formula, symmetry, lab value, theory, energy of formation [eV/atom]
Re2TbSiC, Cmcm, -, r2SCAN meta-GGA, -0.55
Ga5Ni4Co, R-3m, -, r2SCAN meta-GGA, -0.32
LiMgF3, R-3, -, r2SCAN meta-GGA, -3.54
BaLi2O2, C2/c, -, r2SCAN meta-GGA, -2.22
TiZrAs, I4/mmm, -, r2SCAN+rVV10, -1.13
NbRbCl6, C2/c, -, r2SCAN meta-GGA, -1.76
Bi2Np, Cmmm, -, r2SCAN meta-GGA, -0.49
Ni4CsS4, Cmmm, -, DFT (PBE), -0.52
ThOI2, P6_3/mmc, ThOI2 (phase not stated): formation enthalpy = -992.4 kJ/mol (298 K), r2SCAN+rVV10, -2.50
LaBN2, R-3c, -, r2SCAN meta-GGA, -1.55
CaSrO2, R-3m, -, r2SCAN meta-GGA, -3.08
VTi4GaO12, Cmm2, -, r2SCAN+rVV10, -3.00
Cd3HgLi8Cl16, P2/m, -, r2SCAN+rVV10, -1.70
NaCsBC3, R-3m, -, r2SCAN+rVV10, 0.03
BiBO3, Cc, -, r2SCAN+rVV10, -2.03
SnMgI4, P-3m1, -, r2SCAN+rVV10, -0.86